Formula & Symmetry & Method & Remark & Lowest optical phonon frequency at Γ (imaginary shown as negative) [cm^-1] \\
\hline
monoclinic Sb2Te5 & C2/m, no. 12 & rVV10 & - & 38.05 \\
orthorhombic Sn3Au3Sr & Pmmn, no. 59 & PBEsol & - & 33.58 \\
NiBi4 & P4/nbm & r²SCAN & doubtful & 18.16 \\
hexagonal PdYAs & P63mc, no. 186 & SevenNet-0 (machine-learned potential) & - & 59.82 \\